Calculated properties

CaTi2O4-type MgAl2O4, substitutional Pd on the Al site (Pd_{Al}), substituted fraction x = 1/12 / hybrid DFT (HSE06) / unit cell dimension a 2.801 Å / unit-cell edge length b 9.236 Å / cell parameter along the c axis 9.377 Å / mean distance between the dopant and its 6 nearest neighbours 2.050 Å / volume change per atom 2.106 %
tetragonal Ir4Rh5Ni in No. 123 / DFT (r2SCAN) / DOS near EF (about ±0.2 eV) 1.130 states/eV per atom / near-EF spin polarization -6.71 % / max. atomic spin moment ms 0.853 μ_B
monoclinic SrCuBiSe3(010) surface in No. 11, 6.1 Å thick / optB88-vdW / computed minimum vertical band gap 0.848 eV
tetragonal CuGa3P2Se2 in No. 115 / hybrid DFT (HSE06) (remark: doubtful: it includes the strain energy of another functional's geometry) / ΔEf -0.57 eV atom⁻¹
tetragonal Y4ScS4(101) surface in No. 87, 9.1 Å thick / TASK / computed VBM–CBM gap 0.00 eV
tetragonal UPdSb2 in No. 129, neutral Pd monovacancy (V_{Pd}), 32 atoms/cell / DFT (r2SCAN) (remark: doubtful: the cells may be in different spin or electronic states, so their differences needn't come from the stated change) / DOS near EF (about ±0.4 eV) 0.701 states/eV per atom
wolframite-type MgMoO4(010) surface, 17.1 Å thick / mBEEF / conduction band minimum below the vacuum level 4.23 eV
NiSe, (110)-oriented slab, thickness: approx. 9 Å / hybrid DFT (HSE06) / DOS near EF (about ±0.2 eV) 0.566 states/eV per atom
monoclinic In3Al2P2As3 in No. 8 / DFT (r2SCAN) / average volume per atom 25.0 Å^3/atom
WIr2Al, (110) film, about 10 Å thick, with Ag for the outermost Al / hybrid DFT (HSE06) (remark: doubtful) / work function Φ 5.02 eV
AgFeO2, (001)-oriented slab, ≈10-Å-thick layer with the outermost Ag substituted by Na, indices in the ordered crystal's lattice basis / DFT (r2SCAN) / magnetic moment per atom 1.17 μ_B/atom
orthorhombic Sr2AuGe3 in No. 69, substitutional Zn on the Ge site (Zn_{Ge}) (site 2 of 2), substituted fraction x = 1/12 / DFT (r2SCAN) / substitutional energy 0.39 eV
tetragonal Ba2MoO4(001) surface in No. 139, 20.2 Å thick / DFT (r2SCAN) / computed VBM–CBM gap 0.00 eV
trigonal PbRuTeO6 in No. 149 / DFT (PBEsol) / unit cell dimension a 5.263 Å / cell parameter along the c axis 5.306 Å
rhombohedral Ta4Nb3C7 in No. 166 / WC / DOS near EF (about ±0.4 eV) 0.342 states/eV per atom
CaBi2O4 in R-3m, sheet, 2 layers / r²SCAN+rVV10 / directionally averaged hole effective mass (harmonic mean) 1.880 m_e
Sr5In3 in Fmmm, Cd substituting for In (site 1 of 3), 1 in 12 / DFT (r2SCAN) / substitutional energy 0.68 eV
trigonal Sc3GaAl2N6 in No. 164, neutral Ga-on-Sc antisite defect (Ga_{Sc}) (site 2 of 2), 48 atoms/cell / DFT (r2SCAN) / avg. 1NN radial relaxation around the defect (+ outward, − inward) -0.038 Å / largest displacement of a host atom 0.042 Å
Ta2Al3 in Fdd2 / hybrid DFT (HSE06) / computed VBM–CBM gap 0.00 eV
monoclinic HgSnS in No. 11 / DFT (PBEsol) / ΔEf -0.26 eV atom⁻¹
monoclinic Y4RuIr in No. 15, neutral Ru monovacancy (V_{Ru}), 24-atom host supercell, chemical potentials taken from the elemental phases / r²SCAN+SOC (remark: doubtful: it includes the strain energy of another functional's geometry) / defect formation enthalpy ΔHf 1.75 eV
LaNi2SbN in Cmcm, (100) surface, 3.8 Å film / DFT (r2SCAN) / DOS near EF (about ±0.2 eV) 0.539 states/eV per atom
trigonal SrLa2 in No. 164 / r²SCAN+SOC (remark: doubtful: it includes the strain energy of another functional's geometry) / ΔEf 0.09 eV atom⁻¹
orthorhombic CsK2Au2(100) surface in No. 36, 10.3 Å thick / EV93 / work function Φ 2.10 eV